DFT results

cubic ZrO2 / PW91 / me* 0.81 m₀
RbClF2 (space group R-3m) / DFT-PBEsol (remark: doubtful) / me* 2.60 m₀